compound & case & method & remark & result \\
\hline
elementary step BH3* + F* ⟶ BH2* + HF* on F-precovered Ir(211) at 12.8 F per nm² & 1.09 nm² cell & harmonic transition-state theory on RPBE//rev-vdW-DF2 & the layer rearranges into a higher form than its reference, and a lower one may exist & log10 of the forward rate constant in s⁻¹ (200 °C, per site at unit coverages) -6.3; log10 of the forward rate constant in s⁻¹ (300 °C, per site at unit coverages) -2.8; log10 of the forward rate constant in s⁻¹ (400 °C, per site at unit coverages) -0.4 \\
dissociation of adsorbed CCHCHCHCHCC into adsorbed CHCHCHC and CHCC on the (101) surface of θ-CuAl2, Al/Cu-terminated & - & harmonic transition-state theory on optB88-vdW//rev-vdW-DF2 & the same calculation in rev-vdW-DF2 missed its lab check on barriers; the surface itself rearranges; the barrier may be far too high, as the path may not begin at the reactant's lowest pose & log10 of the forward rate constant in s⁻¹ (200 °C) -0.3; log10 of the forward rate constant in s⁻¹ (300 °C) 2.0; log10 of the forward rate constant in s⁻¹ (400 °C) 3.5; log10 of the backward rate constant in s⁻¹ (300 °C, per site at unit coverages) 3.7 \\